A gain peak (mostly the Si-H stretch of SiH bonded to three Ir) in the infrared difference spectrum (after less before, reacting groups only, field normal to the surface, 20 cm-1 line width) of the step SiH2Cl* → SiH2* + Cl* (earlier: SiH2Cl2 dissociates at its bond to Cl) on bare Ir(111) (1.0 nm² cell) was studied in r2SCAN+rVV10 (remark: not checked against measurements; one H had left the Si atom beforehand, which the equation doesn't show; the product may have lower forms), where its gain in integrated IR intensity per cell, taken as that of one line of matching height equals 15 km/mol.

A gain peak (mostly the O-H stretch of hydrogen-bonded OH bonded to two Hf) in the infrared difference spectrum (after less before, reacting groups only, field normal to the surface, 20 cm-1 line width) of the step N-H* + MoO2Cl2 → N-MoO2Cl* + HCl on aminated monoclinic HfO2(001) with 3.8 bridging NH2 and 3.8 bridging OH per nm² (1.1 nm² cell) was studied in r2SCAN+rVV10 (remark: not checked against measurements; the product may have lower forms), where its gain in integrated IR intensity per cell, taken as that of one line of matching height equals 1.6 km/mol.

Within r2SCAN+rVV10, a gain peak (mostly the symmetric stretch of H bonded to Mo and Si) in the infrared difference spectrum (after less before, reacting groups only, field normal to the surface, 20 cm-1 line width) of the step SiH2Cl* → SiH2* + Cl* (earlier: SiH2Cl2 dissociates at its bond to Cl) on bare Mo(110) (1.1 nm² cell) (remark: not checked against measurements; the product may have lower forms) is found to have a gain in integrated IR intensity per cell, taken as that of one line of matching height of 8.2 km/mol.

Within r2SCAN+rVV10, a gain peak (mostly the antisymmetric C-H stretch of CH3 bonded to N; the higher in wavenumber of 2 such) in the infrared difference spectrum (after less before, reacting groups only, field normal to the surface, 20 cm-1 line width) of the step Zr-O-H* + Hf(NMe2)4 → Zr-O-Hf(NMe2)3* + HNMe2 (earlier: ZrCl4 binds at O-H and loses Cl as HCl, then H2O replaces the grafted group's Cl with OH, releasing HCl (three times)) on α-cristobalite SiO2(101) with a single-silanol density of 4.9 nm⁻² (1.6 nm² cell) (remark: not checked against measurements; the product may have lower forms) is found to have a gain in integrated IR intensity per cell, taken as that of one line of matching height of 17 km/mol.

Within r2SCAN+rVV10, a gain peak (mostly the symmetric C-H stretch of CH3 bonded to N) in the infrared difference spectrum (after less before, reacting groups only, field normal to the surface, 20 cm-1 line width) of the step Ti(NMe2)4 → Ti(NMe2)3* + NMe2* on clean Ru(0001) (1.0 nm² cell) (remark: not checked against measurements; the product may have lower forms) is found to have a gain in integrated IR intensity per cell, taken as that of one line of matching height of 84 km/mol.

A gain peak (mostly the symmetric C-H stretch of CH3 bonded to Si) in the infrared difference spectrum (after less before, reacting groups only, field normal to the surface, 20 cm-1 line width) of the step SiH3CH3(g) → SiH2CH3* + H* (at two bonded surface atoms (bare Ge and bare Ge)) on otherwise hydrogen-covered germanium (110) face (1.4 nm² cell) was studied in r2SCAN+rVV10 (remark: not checked against measurements; the product may have lower forms), where its gain in integrated IR intensity per cell, taken as that of one line of matching height equals 1.9 km/mol.

A gain peak (mostly the antisymmetric P-H stretch of PH2 bonded to Ge) in the infrared difference spectrum (after less before, reacting groups only, field normal to the surface, 20 cm-1 line width) of the step PH3(g) → PH2* + H* (at the two atoms of one dimer (bare Ge and bare Ge)) on clean Si(001)-(2×1) surface (2.4 nm² cell) was studied in r2SCAN+rVV10 (remark: not checked against measurements; the product may have lower forms), where its gain in integrated IR intensity per cell, taken as that of one line of matching height equals 2.4 km/mol.

Within r2SCAN+rVV10, a gain peak (mostly the symmetric C-H stretch of CH3 bonded to N) in the infrared difference spectrum (after less before, reacting groups only, field normal to the surface, 20 cm-1 line width) of the step SiMe3(NMe2) → SiMe3* + NMe2* on bare Ag(111) (1.2 nm² cell) (remark: not checked against measurements; the product may have lower forms) is found to have a gain in integrated IR intensity per cell, taken as that of one line of matching height of 38 km/mol.

Within r2SCAN+rVV10, a gain peak (mostly the antisymmetric C-H stretch of CH3 bonded to N) in the infrared difference spectrum (after less before, reacting groups only, field normal to the surface, 20 cm-1 line width) of the step N-H* + Hf(NMe2)4 → N-Hf(NMe2)3* + HNMe2 on a-Si3N4 surface (4.3 NH2 nm⁻², 4.3 NH nm⁻²) (1.2 nm² cell) (remark: not checked against measurements; one small patch, and a learned potential made the glass; the product may have lower forms) is found to have a gain in integrated IR intensity per cell, taken as that of one line of matching height of 47 km/mol.

A gain peak (mostly the C-H stretch of CH bonded to two C and Ru) in the infrared difference spectrum (after less before, reacting groups only, field normal to the surface, 20 cm-1 line width) of the step Ru(chd)(CO)3 → Ru(chd)(CO)2* + CO (chd = 1,3-cyclohexadiene) on hydroxylated α-Al2O3(0001) surface with 15.3 bridging OH groups per nm² (1.4 nm² cell) was studied in r2SCAN+rVV10 (remark: not checked against measurements; the product may have lower forms), where its gain in integrated IR intensity per cell, taken as that of one line of matching height equals 9.9 km/mol.